Computed values

compound & system & functional & remark & result \\
\hline
atomic Cl adsorbed on Si-terminated tetragonal WSi2(112) precovered with 4.8 I per nm² & 1.24 nm² cell & r²SCAN+rVV10//rev-vdW-DF2 & the same calculation in rev-vdW-DF2 missed its lab check on clean surfaces; the surface itself rearranges; the layer rearranges into a higher form than its reference, and a lower one may exist & ΔE$_{ads}$ (negative for stable adsorption) -2.91 eV; adsorption energy relative to that on the clean surface (positive = destabilized) 1.02 eV \\
Si$_{2}$Cl$_{6}$ adsorbed on Si-terminated tetragonal MoSi$_{2}$(112) precovered with 1.8 C$_{6}$H$_{6}$ per nm² & simulation cell of 1.65 nm² in the surface plane & optB88-vdW//rev-vdW-DF2 & the same calculation in rev-vdW-DF2 missed its lab check on clean surfaces & ΔE$_{ads}$ (negative for stable adsorption) -0.98 eV \\
Si$_{2}$H$_{6}$ adsorbed on the Ni/Si-terminated (111) surface of NiSi precovered with 1.3 iPr-amd per nm² & 1.54 nm² cell, iPr-amd: N,N'-diisopropylacetamidinate & RPBE//rev-vdW-DF2 & the same calculation in rev-vdW-DF2 missed its lab check on clean surfaces; an adsorbed state may be short-lived & ΔE$_{ads}$ (negative for stable adsorption) 0.25 eV \\
SiH(NMe2)3 adsorbed on GaN(0001), with OH on three in four of the top Ga atoms and H2O on the rest & 0.95 intact molecules per nm² & rev-vdW-DF2//r²SCAN+rVV10 & not checked against measurements; the slab has an unscreened polarization field; the surface is metastable, as it has a lower form & binding energy to the surface (negative if bound) -0.57 eV \\
Mo(CH$_{2}$CHCHCH$_{2}$)$_{3}$ on NH/Mo(110) at a precoverage of 9.1 NH/nm² & simulation cell of 1.75 nm² in the surface plane & r²SCAN+rVV10//rev-vdW-DF2 & the same calculation in rev-vdW-DF2 missed its lab check on clean surfaces; an adsorbed state may be short-lived; the layer has a lower arrangement that the search missed & ΔE$_{ads}$ (negative for stable adsorption) -1.78 eV \\
ZrCpCl3 adsorbed on Si-terminated ZrSi2(021) (axes c < a < b) & - & r²SCAN+rVV10//rev-vdW-DF2 & the same calculation in rev-vdW-DF2 missed its lab check & ΔE$_{ads}$ (negative for stable adsorption) -1.54 eV; ΔE$_{form}$ (ref. Zr(s), CH$_{4}$(g), HCl(g), H$_{2}$(g)) -0.79 eV \\
Ru(PhEt)(chd) adsorbed on Ru(10-15) precovered with 1.2 PhEt per nm² & 1.69 nm² cell, PhEt: ethylbenzene, chd: 1,3-cyclohexadiene & optB88-vdW//rev-vdW-DF2 & the same calculation in rev-vdW-DF2 missed its lab check on clean surfaces; an adsorbate's ring lies on the surface, and has nearly left its metal & ΔE$_{ads}$ (negative for stable adsorption) -5.21 eV \\
N$_{2}$/Ta(110), clean surface & 0.81 intact molecules per nm² & r²SCAN+rVV10 & this method missed its lab check & binding energy to the surface (negative if bound) -3.54 eV \\